Simulation summary

* ordered In0.5Al0.5O in P63/mmc: vdW-DF2 elastic tensor component C44 41.99 GPa, Poisson's ratio from the Hill-averaged bulk and shear moduli 0.239, aggregate compressional wave velocity V_P 6.041 km/s, polycrystalline shear wave velocity 3.538 km/s, Debye temperature derived from elastic moduli 495.3 K
* TiTa4Mo in C2/m: HSE calculated band gap E_g 0.0 eV
* NbP2 in C2/m, +2.4% uniaxial strain along [010]: r2SCAN+rVV10 E_strained − E_unstrained 6.768 meV atom⁻¹, longitudinal stress in uniaxial tension (+) or compression (−) 5.365 GPa
* TaW3 in Immm, under biaxial strain of +1% in the (001) plane: EAM (force field) (remark: without LO-TO splitting) highest optical phonon frequency at Γ 218 cm^-1